{"compound": "(1 1 0)-oriented strontium diphosphate surface", "space_group": "C2/m", "system": "17.0 Å slab", "method": "HSE12s", "remark": "doubtful: it includes the strain energy of another functional's geometry", "surface formation energy [J/m2]": 0.54}
{"compound": "IrCo", "space_group": "P-3m1", "system": "(10-10) surface, 4.6 Å film", "method": "PET-OMat-S (machine-learned potential)", "surface formation energy [J/m2]": 2.24}
{"compound": "(1 1 0)-oriented CuFeHf2 surface", "space_group": "Fm-3m", "system": "6.7 Å slab", "method": "r²SCAN+rVV10", "remark": "doubtful: it includes the strain energy of another functional's geometry", "surface formation energy [J/m2]": 2.23}
{"compound": "(0 1 0)-oriented GaAgSTe surface", "space_group": "Cc", "system": "8.4 Å slab", "method": "MACE-MPA-0 (machine-learned potential)", "surface formation energy [J/m2]": 0.23}